DFT (PBEsol) gives a 3-atom Nb cluster on bare TiN(111), ending in Ti (lowest form found, unreacted with the surface) (remark: the same calculation in r2SCAN+rVV10 missed its lab check; includes a change of the slab's own moment; the program warned about an electronic state; the slab's magnetism may be an artefact) a ΔE for detaching one adatom to infinite separation on the surface of 0.98 eV and a cohesive energy per atom of the adsorbed cluster, including its bonding to the surface, vs. free atoms (positive = bound) of 6.77 eV.